DFT results

We ran Boltzmann transport with scattering in proportion to the density of states (r2SCAN's bands fitted to HSE06's, with spin-orbit coupling) on CdGa4Sb4S (space group R3m) (temperature: 900, bands: hse06) and found that its Seebeck coefficient without doping at 900 K, with scattering in proportion to the density of states is -275 μV/K.

We ran strained cells' levels (r2SCAN, without spin-orbit coupling) on AlTe (space group P63/mmc) and found that its holes' deformation potential is 3.3 eV.

We ran DFT-r2SCAN on the (20-21) face of NaLi2Pb3 (space group P6/mmm) and found that its work function is 3.4 eV.

We ran r2SCAN, for the best-conducting or the mean polarisation on Zr2CuGeSi3 (space group Cmcm) (remark: above a zero of ε1 at 0.60 eV that is too damped to count) and found that its energy of the lowest plasmon for the best-conducting or the mean polarisation is 18.01 eV.

When Li2Ni3F8 (space group P4332) is calculated with DFT-r2SCAN, the bulk modulus is 56 GPa.

When CeIr2Ge2 (space group P4/nmm) is calculated with DFT-r2SCAN (remark: the magnetic order is undecided), the largest atomic moment is 0.80 μB, the magnetisation is 0.10 T, the size of the spin polarisation at Fermi level is 35 % and the lead of parallel spins over the best other order is 1 meV per magnetic atom.

When Cu3AsSe4 (space group I-42m) is calculated with r2SCAN+rVV10, the magnetic moment is 0.0 μB/atom.

When Sr2TeF2 (space group I4/mmm) is calculated with DFT-r2SCAN, the lattice thermal conductivity along a at 300 K by the Boltzmann equation in r2SCAN is 4.52 W/(m K), the lattice thermal conductivity along b at 300 K by the Boltzmann equation in r2SCAN is 4.52 W/(m K), the lattice thermal conductivity along c at 300 K by the Boltzmann equation in r2SCAN is 2.94 W/(m K), the free path beyond which half of the heat is carried at 300 K by the Boltzmann equation in r2SCAN is 14.2 nm, the mean lattice thermal conductivity with one isotope of each element at 300 K by the Boltzmann equation in r2SCAN is 4.04 W/(m K) and the share of the heat-carrying phonons' scattering that is by four-phonon collisions at 300 K by the Boltzmann equation in r2SCAN is 10.5 %.